Computed values

We ran SevenNet-l3i5 (machine-learned potential) on Ca₃ZrTi₂O₉ in P3̄m1, No. 164 and found that its ΔE_f is -3.1 eV/atom.